Calculated properties

SnRbCsF6 [P3m1] / PBEsol / V/N 18 Å³ per atom
cesium lithium chromate (CsLiCrO4) [F-43m] / r²SCAN (remark: without LO-TO splitting) / ω_max(Γ) 957 cm⁻¹